Simulation summary

1. MoRh2Ir in Cmcm, No. 63: r2SCAN absorptive part of the interband relative permittivity at 0.5 eV 71, absorptive part of the interband relative permittivity at 0.75 eV 65, absorptive part of the interband relative permittivity at 1 eV 47, absorptive part of the interband relative permittivity at 1.25 eV 44, absorptive part of the interband relative permittivity at 1.5 eV 46, absorptive part of the interband relative permittivity at 2 eV 52
2. SrMgAg2Ga in Imm2, No. 44: r2SCAN absorptive part of the interband relative permittivity at 0.5 eV 66, absorptive part of the interband relative permittivity at 0.75 eV 26, absorptive part of the interband relative permittivity at 1 eV 30, absorptive part of the interband relative permittivity at 1.25 eV 23, absorptive part of the interband relative permittivity at 1.5 eV 22, absorptive part of the interband relative permittivity at 2 eV 10
3. La5Au4Zn in P4/mmm: r2SCAN absorptive part of the interband relative permittivity at 0.5 eV 49, absorptive part of the interband relative permittivity at 0.75 eV 37, absorptive part of the interband relative permittivity at 1 eV 28, absorptive part of the interband relative permittivity at 1.25 eV 22, absorptive part of the interband relative permittivity at 1.5 eV 17, absorptive part of the interband relative permittivity at 2 eV 19
4. Ni7SiAs2P2 in I4/mmm, No. 139: r2SCAN absorptive part of the interband relative permittivity at 3 eV 12, absorptive part of the interband relative permittivity at 5 eV 6.3
5. AuIBr in P-1, No. 2: r2SCAN+rVV10 absorptive part of the interband relative permittivity at 0.5 eV 12, absorptive part of the interband relative permittivity at 0.75 eV 14, absorptive part of the interband relative permittivity at 1 eV 4.6, absorptive part of the interband relative permittivity at 1.25 eV 0.33, absorptive part of the interband relative permittivity at 1.5 eV 1.4, absorptive part of the interband relative permittivity at 2 eV 3.4
6. Sc4NiCu2Ga in R-3m, No. 166: r2SCAN absorptive part of the interband relative permittivity at 3 eV 10, absorptive part of the interband relative permittivity at 5 eV 10
7. Ti2V2Zn in I4/mmm, No. 139: r2SCAN absorptive part of the interband relative permittivity at 0.5 eV 60, absorptive part of the interband relative permittivity at 0.75 eV 37, absorptive part of the interband relative permittivity at 1 eV 33, absorptive part of the interband relative permittivity at 1.25 eV 31, absorptive part of the interband relative permittivity at 1.5 eV 26, absorptive part of the interband relative permittivity at 2 eV 22
8. Sc4Pt3 in R-3, No. 148: r2SCAN absorptive part of the interband relative permittivity at 3 eV 9.1, absorptive part of the interband relative permittivity at 5 eV 9.9